First-principles data

| Compound | Symmetry | Theory | Result |
|---|---|---|---|
| Sr2Ca2SbAsO | I4mm | HSE | calculated band gap 1.6 eV |
| Ba2CdBr6 | P21/c | r2SCAN+rVV10 | formation energy -2.0 eV per atom |
| triclinic CaSi2O5 | - | r²SCAN | distance to the next valence band 0.15 eV |
| Ba3Ga3Ge2 | Cmcm | r²SCAN | resistivity times mean free path along worst axis 193 ×10⁻¹⁶ Ω m² |
| La2Fe5B4 | Fmmm | r²SCAN | plasma frequency 2.48 eV; rms Fermi velocity 3.21 ×10⁵ m/s; resistivity times mean free path 26.7 ×10⁻¹⁶ Ω m²; lowest plasma frequency 1.88 eV; highest plasma frequency 3.09 eV; resistivity times mean free path along best axis 18.0 ×10⁻¹⁶ Ω m² |
| Rb3NbF7 | Cm | r²SCAN | net magnetic moment 0.1 μB per atom |
| CrSbO4 | Cmmm | r2SCAN+U | elastic constant (C11) 525 GPa; elastic constant (C12) 16.1 GPa; elastic constant (C13) 155 GPa; elastic constant (C22) 409 GPa; elastic constant (C23) 139 GPa; elastic constant (C33) 485 GPa |
| CsKTcO4 | P21/m | r²SCAN | hole mass (along b) 7.7 m_e |
| Ti3Ir2Zn | P4/mmm | r²SCAN | unscreened plasma energy of free electrons 4.69 eV; least unscreened plasma energy over polarisations 3.09 eV; lowest plasmon 13.76 eV; sunlight absorbed by an opaque piece 42 %; daylight through a 10 nm film 27 %; width of hyperbolic range 0.00 eV |
| Cs3Ce2YSe6 | C2/m | r2SCAN+rVV10 | electrons per atom (filled shells, Se 4p) 4.9; band centre from the valence band top (filled shells, Se 4p) -2.64 eV |
| La2SiO5 | C2/c | r²SCAN | elastic constant (C46) 6.0 GPa |
| Zn3Mn2O7 | Cmc21 | r2SCAN+U shifted to the HSE06 gap | refractive index at long wavelengths 2.55; electronic permittivity 6.49; refractive index at 589 nm 2.83; birefringence at long wavelengths 0.036; birefringence at 589 nm 0.099; onset of direct absorption at 1 per μm 2.42 eV |